1. NbRh2 (space group P63/mmc): DFT (LDA) N(E) within ~0.2 eV of E_F 0.988 states/eV per atom
2. MgHfZnGa (space group Pmmm), +0.75% biaxial strain in the (010) plane: AM05 N(E) within ~0.2 eV of E_F 0.337 states/eV per atom, avg. Fermi velocity v_F 6.303 10⁵ m/s, strain energy E_s 1.035 meV atom⁻¹, average in-plane stress (tensile positive) 1.330 GPa
3. tetragonal Ba₂ClGaO₃ (space group P4/nmm): BEEF-vdW effective mass of electrons 0.35 mₑ
4. KGaSiS4 (space group I-4): r2SCAN+D3(BJ) (remark: without LO-TO splitting) ω_max(Γ) 516 cm-1
5. monoclinic magnesium pyroarsenate (space group C2/m), at 15 GPa: DFT-HSE06 lowest zone-centre optic mode frequency (negative when imaginary) -110.0 cm-1
6. trigonal Cu₂MgSi₂Y (space group P3̄m1), at the lattice parameters of MgYPt₂Si₂: DFT-r2SCAN mean nearest-neighbor separation 2.601 Å, average of the 3 shortest interatomic distances from the Cu site 2.451 Å
7. lakargiite (calcium zirconate): r2SCAN+D3(BJ)-ATM low-frequency dielectric constant 36; vs measured: static permittivity = 28 (ceramic, 293 K, at 5 GHz)
8. La4CdNiO4 (space group Cmmm): DFT-r2SCAN theoretical density 6.029 g/cc, mean nearest-neighbor separation 2.609 Å, cell length a 5.807 Å, lattice constant b 12.95 Å, c-axis length 5.793 Å, average distance from Cd to its 22 nearest neighbors 3.830 Å
9. Ca2AuP (space group Fm-3m): DFT-r2SCAN theoretical density 5.639 g/cc, mean nearest-neighbor separation 3.089 Å, cell length a 7.133 Å, average of the 8 shortest interatomic distances from the Ca site 3.089 Å
10. CaYPS (space group R3m): DFT-PBEsol elastic tensor component C13 43.34 GPa, elastic tensor component C33 120.3 GPa, elastic tensor component C44 56.29 GPa, ν_H 0.218, longitudinal acoustic velocity (polycrystalline average) 6.209 km/s, transverse wave speed c_T in a polycrystalline solid 3.727 km/s
11. orthorhombic Ag₃Al₅ (space group Amm2): DFT-HSE06 N(E) within ~0.2 eV of E_F 0.232 states/eV per atom
12. monoclinic Cs₂GaI₄Na (space group P2/m): r2SCAN+SOC theoretical minimum direct energy gap 3.405 eV
13. W2CuGa (space group Pmmm): optPBE-vdW cell volume per atom 15 Å³/atom
14. rhombohedral AcKSe₂ (space group R3̄m), at the lattice parameters of AcTlSe₂: DFT-r2SCAN mean nearest-neighbor separation 3.197 Å, average of the 6 shortest interatomic distances from the K site 3.398 Å
15. Li2GaScO4 (space group I-4): DFT-PBEsol isotropic shear modulus μ (Hill approximation) 32.80 GPa, Hill-averaged Young's modulus 86.83 GPa, elastic tensor component C11 94.39 GPa, elastic tensor component C12 67.89 GPa, elastic tensor component C13 74.77 GPa
16. Cs4Hg2PAs (space group P-6m2): HSEsol theoretical band gap 0.0 eV
17. tetragonal calcium tungstate (space group I4₁/a), uniaxially strained by +3% along [001], zero transverse strain: SevenNet-l3i5 (machine-learned potential) strain energy E_s 3.738 meV atom⁻¹, uniaxial normal stress (compression negative) 2.807 GPa
18. orthorhombic H₃Li₂Rb (space group Immm): r2SCAN+D4 (remark: doubtful) effective mass of electrons 0.50 mₑ
19. tetragonal BaLa₂Se₅Zn (space group I4/mcm): DFT-PBEsol harmonic average of the effective mass of holes over crystal directions 0.541 mₑ, isotropic shear modulus μ (Hill approximation) 27.71 GPa, Hill-averaged Young's modulus 70.99 GPa, elastic tensor component C11 85.73 GPa, elastic tensor component C12 38.90 GPa
20. Ti4CN3 (space group Cmmm): M06-SX theoretical band gap 0.0 eV
21. ZnInGaSe4 (space group I-4): r2SCAN+D4 theoretical minimum direct energy gap 1.516 eV
22. orthorhombic GaInN₄Y₂ (space group Amm2): r2SCAN+D3(BJ) cell volume per atom 16 Å³/atom
23. Rh7Ga (space group Fm-3m): DFT-PBEsol N(E) within ~0.2 eV of E_F 1.023 states/eV per atom, isotropic shear modulus μ (Hill approximation) 145.1 GPa, Hill-averaged Young's modulus 369.9 GPa, elastic tensor component C11 405.7 GPa, elastic tensor component C12 208.1 GPa, elastic tensor component C44 187.7 GPa
24. Ga2AsSb (space group P-4m2), +2.25% biaxial strain in the (001) plane: DFT-r2SCAN strain along the (001) plane normal -2.006 %